Simulation summary

compound, case, functional, remark, "reaction free energy ΔG (T = 25 °C, p = 1 bar for each gas) [eV]", "reaction free energy ΔG (T = 400 °C, p = 1 bar for each gas) [eV]", "reaction free energy ΔG (T = 900 °C, p = 1 bar for each gas) [eV]"
"B/P co-doped amorphous silica (3 B and 2 P per 14 Si, Si₂₈B₆P₄O₇₅ supercell)", "reaction P=O + H2 → P(H)-OH of one molecule with one P=O bond, at one 1.46 Å bond picked as typical, with the attacked P bonded to 4 O, and the double bond's O to 1 P", r²SCAN+rVV10, this method missed its lab check on reaction energies; the glass is a bond-switching model, 1.21, 1.70, 2.37